{"formula": "CaCu3O4", "sg": "Cmmm", "case": "uniaxially strained by -0.5% along [010]", "xc": "r2SCAN+D3(BJ)", "magnetic moment [μB per atom]": 0.12}
{"formula": "YbAg2", "sg": "Fd-3m", "xc": "r²SCAN", "density [g/cm³]": 10.19, "mean distance to the nearest neighbour [Å]": 2.981, "lattice constant a [Å]": 7.973, "mean distance from the Ag site to its 6 nearest neighbours [Å]": 2.819}
{"formula": "Ca3FeNb2O9", "sg": "P-3m1", "xc": "optB88-vdW", "largest spin moment on one atom [μB]": 0.000}
{"formula": "LaCu5", "sg": "F-43m", "observed": "LaCu5 (Haucke compound, P6/mmm): band gap = 0 eV (a metal, no gap)", "xc": "HSE", "calculated band gap [eV]": 0.00}